1. cesium thallium fluoride CsTl₂F₃ [P2₁/m], (101̄) facet: r2SCAN+rVV10 γ_surf 0.23 J/m2
2. Y₂O₂Te [P3̄m1]: r2SCAN V/N 19.0 Å³/atom